Calculated properties

At the rev-vdW-DF2 level, CCCC adsorbed on the Ru(0001) surface shows a shortest bond from adsorbate C to surface Ru of 2.04 Å and a longest C-C bond length within the adsorbate of 1.37 Å.